r2SCAN+rVV10 run on ScNbS4 in C2/m finished: plasma frequency ωp = 0.36 eV, root-mean-square Fermi velocity = 1.91 ×10⁵ m/s, λ × ρ0 = 817 ×10⁻¹⁶ Ω m², smallest principal plasma frequency = 0.17 eV, maximum plasma frequency = 0.45 eV, product of bulk resistivity and mean free path (ρ0λ) along the optimal axis = 600 ×10⁻¹⁶ Ω m²
r2SCAN run on CrNiRuRh in Pmmm finished: plasma frequency ωp = 4.93 eV, root-mean-square Fermi velocity = 3.80 ×10⁵ m/s, λ × ρ0 = 8.51 ×10⁻¹⁶ Ω m², smallest principal plasma frequency = 4.61 eV, maximum plasma frequency = 5.15 eV, product of bulk resistivity and mean free path (ρ0λ) along the optimal axis = 7.96 ×10⁻¹⁶ Ω m²
r2SCAN run on La3Ga in P2_1/m finished: plasma frequency ωp = 3.09 eV, root-mean-square Fermi velocity = 3.51 ×10⁵ m/s, λ × ρ0 = 19.6 ×10⁻¹⁶ Ω m², smallest principal plasma frequency = 2.53 eV, maximum plasma frequency = 3.42 eV, product of bulk resistivity and mean free path (ρ0λ) along the optimal axis = 16.1 ×10⁻¹⁶ Ω m²
r2SCAN run on Sr2CaGa2 in R-3m finished: plasma frequency ωp = 2.40 eV, root-mean-square Fermi velocity = 3.81 ×10⁵ m/s, λ × ρ0 = 33.9 ×10⁻¹⁶ Ω m², smallest principal plasma frequency = 1.95 eV, maximum plasma frequency = 3.11 eV, product of bulk resistivity and mean free path (ρ0λ) along the optimal axis = 20.9 ×10⁻¹⁶ Ω m²